Compound & Method & Remark & Segregation energy from the Ir lattice interior, most stable bulk site as reference (negative = stable segregation) [eV] \\
\hline
grain boundary diffusion of F along the Σ7 (321)[1̄11] symmetric tilt boundary in fcc Ir & RPBE & the same calculation in r2SCAN missed its lab check & -1.54 \\